Simulation summary

[HSE06] N on O's site with added H near the interface of amorphous Al2O3 on β-Ga2O3(-201), 1.1 Å from interface 1 on the β-Ga2O3 side (remark: one site in one model; not checked against measurements): binding energy (positive if bound) relative to interstitial H 4.3 Å into the β-Ga2O3 (Fermi level at mid-gap of β-Ga2O3) = 1.03 eV, binding energy (positive if bound) relative to interstitial H 4.3 Å into the β-Ga2O3 (Fermi level at the CBM of β-Ga2O3) = 1.89 eV